Simulation summary

formula, space group, system, method, remark, result
Rh2ZnAuBi8, "I4/mmm, #139", -, DFT-HSE06, -, formation energy per atom -0.1 eV atom⁻¹
TiAuZn2, "P4/mmm, #123", -, DFT-r2SCAN, -, formation energy per atom -0.3 eV atom⁻¹
MgMnCl6, "P312, #149", -, DFT-PBEsol, -, computed E_gap 0.9 eV
PtPd5Ni6, "Pmm2, #25", -, MACE-MPA-0 (machine-learned potential), without LO-TO splitting, highest optical phonon frequency at Γ 236 cm^-1
ZrMoS2Te2, "P-6m2, #187", -, SCAN, -, density of states within about 0.2 eV of the Fermi energy 0.576 states/eV per atom
Li2YScS4, P2/m, -, DFT-PBEsol, -, directional harmonic mean hole mass ⟨1/mh*⟩⁻¹ 0.702 m_0; modulus of rigidity (Hill average) 36.76 GPa; VRH-averaged elastic modulus E 90.69 GPa; Poisson's ratio from the Hill-averaged bulk and shear moduli 0.234; longitudinal sound speed in the polycrystalline material 5.844 km s⁻¹
Sr2AgAuBi2, "P-4m2, #115", under uniaxial strain of -1% in the [100] direction, PET-OMat-S (machine-learned potential), -, average volume per atom 31 Å³ per atom
HfFeNi6, "P4/mmm, #123", under uniaxial strain of -1% in the [001] direction, OFR2, -, density of states within about 0.2 eV of the Fermi energy 0.560 states/eV per atom; spin polarisation near the Fermi level -45.49 %; maximum local spin moment 3.081 μ_B
KLaRu2O6, "C2/m, #12", -, TASK, -, maximum local spin moment 1.364 μ_B
SrLaAgZn, Pm, -, DFT-PBEsol, -, average volume per atom 28 Å³ per atom
Hg8SeTe7, Pmm2, -, DFT-r2SCAN, -, modulus of rigidity (Hill average) 13.35 GPa; VRH-averaged elastic modulus E 36.13 GPa; Poisson's ratio from the Hill-averaged bulk and shear moduli 0.353; longitudinal sound speed in the polycrystalline material 2.764 km s⁻¹; transverse sound velocity vt of the polycrystalline aggregate 1.317 km s⁻¹; θD from the mean sound velocity 135.2 K
Ti2ZrSe5Te, P3m1, +1.5% biaxial strain in the (0001) plane, optPBE-vdW, "doubtful: the average over energy may be far from the value at the Fermi level itself, and can even change the other way", density of states within about 0.2 eV of the Fermi energy 0.277 states/eV per atom
Si2CN4, "Aea2, #41", under uniaxial strain of +1% in the [010] direction, DFT-PBEsol, -, average volume per atom 13 Å³ per atom
In4SnSb2Se, Aem2, -, DFT-HSE06, doubtful: it includes the strain energy of another functional's geometry, formation energy per atom -0.2 eV atom⁻¹
CuSbAs, "P213, #198", at 1 gigapascals, TPSS, -, density of states within about 0.4 eV of the Fermi energy 0.426 states/eV per atom
Ni5B2, "Cmmm, #65", ferromagnetic, DFT-r2SCAN, -, density of states within about 0.4 eV of the Fermi energy 0.682 states/eV per atom; spin polarisation near the Fermi level -32.58 %; maximum local spin moment 0.805 μ_B